DFT results

formula & space group & system & theory & remark & result & lab value \\
\hline
Tl$_2$CdSnS$_4$ & I$\bar{4}$2m & (100)-oriented surface & r2SCAN+rVV10 & - & surface energy 0.35 J m⁻² & - \\
Pb$_3$Bi$_2$S$_6$ & C2/m & - & r2SCAN+rVV10 & - & E$_f$ -0.57 eV per atom & - \\
NaInSi$_2$O$_6$ clinopyroxene & - & point defect V$_\text{O}^{×}$, O-rich conditions & r2SCAN & - & energy of formation 5.24 eV & - \\
RaGaAlSe$_4$ & P4/nbm & - & r2SCAN+rVV10 & - & minimum interband spacing to the next-higher band over near-edge electron states 1.64 eV; lightest principal electron mass 0.25 m0; electron effective mass in the heaviest direction 0.43 m0; absolute CBM offset between spin channels 0.00 eV; CB to CB+1 separation ΔE at the CBM k-point 1.85 eV; minimum energy spacing between the highest and second-highest valence bands near the band edge 0.00 eV & - \\
ZrTi$_5$C$_3$ & C2/m & - & r2SCAN & - & ρ 4.88 g/cm^3; ΔE vs. competing phases 71 meV/atom; cohesive energy of the solid 6.45 eV per atom; DOS at the Fermi level 0.60 per eV per atom & - \\
Na$_8$Tl$_7$Ni$_8$FeF$_{48}$ & P312 & (10$\bar{1}$0)-oriented surface & r2SCAN & may be polar & surface energy 0.74 J m⁻² & - \\
AgCuIn$_2$Te$_2$Se$_2$ & C2 & - & r2SCAN+rVV10 & - & net magnetization 0.00 Bohr magnetons per atom & - \\
Ba$_4$Au$_7$(BF$_4$)F$_{28}$ & P1 & - & r2SCAN & - & ρ 5.85 g/cm^3; ΔE vs. competing phases 8 meV/atom; cohesive energy of the solid 3.78 eV per atom & - \\
CuGeAsSe & R3m & - & r2SCAN+rVV10 & - & elongation of the equilibrium morphology 1; flatness of the crystal's equilibrium form 1.23; surface area fraction of the dominant form on the equilibrium crystal shape 33 %; weighted surface energy γ̄ (Wulff shape) 0.656 J m⁻²; energy of formation for a particle 5 nanometres in size -0.068 eV per atom; sphericity (Wulff construction) 0.93 & - \\
Ca$_2$ZnN$_2$ & I4/mmm & - & a search for surface states (r2SCAN) & - & computed intrusion of empty surface bands into the bulk gap 0.00 eV; computed extension of filled surface states into the gap from the valence band edge 0.00 eV; computed part of the energy gap E$_g$ taken up by surface states 0.00 eV & - \\
stannite SnHgCu$_2$Te$_4$ & - & - & r2SCAN & - & ρ 6.56 g/cm^3; ΔE vs. competing phases 0 meV/atom; cohesive energy of the solid 2.76 eV per atom & density 6.66 g/cm³ (tetragonal, directly measured density) \\
Ta$_2$N & P4/nmm & - & r2SCAN & - & ρ 15.86 g/cm^3; ΔE vs. competing phases 204 meV/atom; cohesive energy of the solid 7.73 eV per atom; DOS at the Fermi level 0.50 per eV per atom & Ta2N (P63/mmc): cohesive energy 7.98 eV per atom (atomization enthalpy at 298 K, thermochemical cycle); Ta2N (hexagonal, P63/mmc): density 15.86 g/cm³ (theoretical (X-ray) density) \\